Simulation summary

Task: estimate the detailed balance with unit sticking on rev-vdW-DF2 result for chd adsorbed on Si-terminated TiSi(210) (axes b < c < a) (chd: 1,3-cyclohexadiene) (remark: this method missed its lab check on binding energies).
Answer: base-10 logarithm of the desorption rate constant in s⁻¹ at 200 °C 5.4, base-10 logarithm of the desorption rate constant in s⁻¹ at 300 °C 7.6 and base-10 logarithm of the desorption rate constant in s⁻¹ at 400 °C 9.1

Task: estimate the LAK on r2SCAN geometries result for an H atom (of a hydroxyl; nearest O at 1.010 and 1.61 Å; its O has Ga at 2.10 Å (which has 5 O), Ga at 2.10 Å (3 O), Ga at 2.13 Å (5 O)) at interstitial H (charge -1; as a hydroxyl; nearest metals Ga at 2.4 Å, Ga at 2.4 Å, Ga at 2.5 Å, Ga at 2.5 Å and Ga at 2.6 Å) in amorphous GaZnO_x (Ga/Zn = 2/1) (remark: such values missed their lab check, which had only other elements; a learned potential made the glass; metals trap two of the electrons, and in HSE06 such forms are almost never as stable as charge +1).
Answer: ²H quadrupolar coupling constant (C_Q) 0.164 MHz and electric-field-gradient (EFG) asymmetry η 0.07

Q: What does r2SCAN-D4//ωB97X-D3(BJ) give for the gas-phase dissociative ionization e⁻ + SnF4(py) → SnF4⁺ + pyridine + 2 e⁻ (py: pyridine) (remark: not checked against measurements)?
A: The 0 K thermochemical threshold energy is 14.98 eV.

Q: What does DFT (r2SCAN) give for the N-O pair (interstitial N and O off-centre on a vacant Ir site) in Ir (Fm-3m) (108-site supercell, 5.10 Å apart, sharing no host neighbours, N beside 4 Ir, O beside 3 Ir) (remark: not checked against measurements; may include binding to the vacancy beside O; the interaction reaches far, so further shells and periodic images may matter)?
A: The binding energy (positive for attraction) is 0.240 eV.

Task: estimate the transition-state theory on optB88-vdW//r2SCAN+rVV10 result for the reaction C5H14NSi* + H2 → SiMe3(NMe2) + H* at a full inhibitor layer of (dimethylamino)trimethylsilane (bound by SiMe3(NMe2) → SiC5H14N* + ½ H2; 2.0 per nm²) on bare Mo(110) (1.54 nm² cell, gas at 10 Pa) (remark: r2SCAN+rVV10 missed its lab check on layers' densities and losses).
Answer: E_a(from adsorbed state, 250 °C) in the Arrhenius rate law 0.18 eV, log10 of the surface reaction rate constant relative to the adsorbed state, k in s⁻¹, T = 250 °C 10.6, base-10 logarithm of the reverse rate coefficient in s⁻¹ at 250 °C 6.9, −k_B d ln k_des/d(1/T) of the gaseous product at 250 °C 1.04 eV, log10 of the first-order rate constant for desorption of the gaseous product in s⁻¹ at 250 °C 8.5 and log10 of the reactive uptake coefficient at 250 °C -4.0

Q: What does PBEsol at r2SCAN's lattice give for the H–Ti complex (H_i–Ti_Si) in beta-Si3N4 (charge 0, Cs symmetry, local vibrational mode: the 3rd highest of 3, mostly of atoms other than the defect's H, in a phonon gap) (remark: its lab check passed, but had no case like this)?
A: The harmonic wavenumber is 778 1/cm.

Q: What does PBEsol (partly with r2SCAN force constants) + T-matrix and Boltzmann transport give for a S-on-C substitution in 4H-SiC (P63mc, #186) (4H, C(h) site, neutral defects at 1×10²⁰ cm⁻³, directionally averaged) (remark: the same calculation in r2SCAN missed its lab check; from a small supercell, whose images affect the defect strongly)?
A: The lattice thermal conductivity at 300 K with a boundary scattering length of 20 nm is 23.9 W m⁻¹ K⁻¹, the lattice thermal conductivity at 300 K with a boundary scattering length of 100 nm is 50.7 W m⁻¹ K⁻¹ and the lattice thermal conductivity at 300 K with a boundary scattering length of 1000 nm is 102 W m⁻¹ K⁻¹.

Task: estimate the harmonic transition-state theory on RPBE//rev-vdW-DF2 result for cleavage of Pt(CH2)(CH3)(CO)2* into Pt(CH3)(CO)2* and CH2* on PtSi(011) terminated by Si (axis convention b < a < c).
Answer: lg(k_fwd/s⁻¹) at 200 °C 8.8, lg(k_fwd/s⁻¹) at 300 °C 9.6, lg(k_fwd/s⁻¹) at 400 °C 10.2 and log10 of the reverse reaction rate per site in s⁻¹ at unit coverages and 300 °C 11.3

Q: What does rev-vdW-DF2//r2SCAN+rVV10 give for SiH3Cl adsorbed on fluorinated monoclinic HfO2(-111), with 18.3 F per nm² (coverage 0.76 per nm², intact) (remark: not checked against measurements; the surface is metastable, as it has a lower form)?
A: The adsorption energy (negative if bound) is -0.33 eV.

Task: estimate the r2SCAN-D4/SMD//B3LYP-D4 with 12 explicit outer waters result for the aqueous half-reaction [Fe(C6H5N3)(H2O)5]³⁺ + e⁻ ⇌ [Fe(C6H5N3)(H2O)5]²⁺ (ligand, in any protonation state: benzotriazole) (remark: the method's mean absolute error on like measurements is 0.30 V).
Answer: E°_red (vs. SHE) 0.41 V

Task: estimate the DFT (r2SCAN) result for missing O atom with F added, near the boundary of amorphous Al2O3 on amorphous InGaZnO4 (2.0 Å from interface 2 on the amorphous Al2O3 side) (remark: one site in one model; not checked against measurements).
Answer: energy required to remove the F atom to a free neutral atom at fixed defect charge +1 7.67 eV

Task: estimate the r2SCAN+rVV10 result for monoclinic ZrO2, space group P21/c, doped with gadolinium (18.8% of cation sites) and containing 4.69% compensating oxygen vacancies (zero pressure, one Zr26Gd6O61 SQS) (remark: not checked against measurements).
Answer: B_VRH 174 GPa and shear modulus G (VRH) 79 GPa

Q: What does r2SCAN+rVV10 give for a substrate-free ZrO2 film 10 cation layers thick, cut parallel to the (111) plane of the monoclinic P21/c crystal (bare surfaces) (remark: not checked against measurements)?
A: The average metal–oxygen bond distance for surface O bonded to 2 cations is 2.01 Å, the mean Bader charge q_B of μ_2-O at the surface is -1.26 e, the average metal–oxygen bond distance for surface O bonded to 3 cations is 2.16 Å, the mean Bader charge q_B of μ_3-O at the surface is -1.34 e, the average metal–oxygen bond distance for surface O bonded to 4 cations is 2.22 Å and the mean Bader charge q_B of μ_4-O at the surface is -1.35 e.

Q: What does DFT (r2SCAN) give for interstitial H in non-crystalline InGaZnO4 (defect charge +1, OH group bound through O to Ga, Zn and In at 1.96, 2.12 and 2.40 Å, respectively, next-nearest O at 1.8 Å from H) (remark: a learned potential made the glass; this method's wavenumbers just missed their lab check)?
A: The harmonic O-H stretching frequency is 3152 1/cm, the interatomic distance of the O–H bond is 0.996 Å and the net Bader charge of H is 0.62 e.

Task: estimate the ωB97M-V//ωB97X-D3(BJ) result for the gas-phase dissociation SiH(NMe2)2⁻ → SiH(NMe2) + NMe2⁻ (remark: not checked against measurements).
Answer: dissociation energy D_0 2.73 eV

Task: estimate the HSE06 ΔSCF on r2SCAN+rVV10 geometries result for a C atom (in C5H8O2; bonded to 3 H and C; one of 2 alike) of reacted acetylacetone (enol) (turned into C6H11O2 (with CH3 from the slab, on Si)) on α-cristobalite SiO2(101) with 2.4 OSiMe3 and 2.4 OH per nm² (coverage 0.61 per nm²) (remark: its lab check passed, but had no case like this; one of several forms of this termination; other products may be lower).
Answer: C 1s core-level binding energy (CLBE, from the surface's pre-adsorption vacuum level, aligned to one measured peak) 289.40 eV